Calculations on BaZnCO3F2 (P63/m) with LDA yield a calculated band gap of 4.88 eV.
With HSE06, we obtain for ZnTe (F-43m) (+4.5% shear strain between [110] and [001]) a calculated band gap of 2.06 eV. Measurements on unstrained ZnTe (cubic, F-43m) find a band gap of 2.25 eV (300 K).
Calculations on Br1 Cl1 O4 Pb2 Sb2 (Amm2) (+0.8% [001] uniaxial strain) with r2SCAN yield a ΔE vs. the undeformed cell of 0.156 meV atom⁻¹ and a longitudinal stress in uniaxial tension (+) or compression (−) of 0.315 GPa.
Calculations on Mo2Mn3Si (molybdenum manganese silicide) (R-3m) with r2SCAN+rVV10 yield a near-Fermi-level density of states (DOS, window half-width ≈ 0.2 eV) of 0.671 states/eV per atom, a spin polarization P close to the Fermi level of 60.61 % and a highest spin moment of any atom of 1.837 Bohr magnetons.
With optB88-vdW, we obtain for SnGeSi4 (P3m1) (remark: doubtful: the gap is so narrow that the bands may be inverted) a me* of 0.28 m_0.
With r2SCAN, we obtain for intermetallic ZrCuAg (P4/nmm) (constrained to the ZrPdAg lattice) a ρλ product along [001] of 15.95 10⁻¹⁶ Ω m².
Calculations on ZnAsTe (Pmn21) with LDA (remark: doubtful: it includes the strain energy of another functional's geometry) yield a ΔHf of 0.03 eV/atom.
With PET-OMat-S (machine-learned potential), we obtain for intermetallic Sc2NiAl (P4/mmm) a bulk elastic modulus of 88 GPa.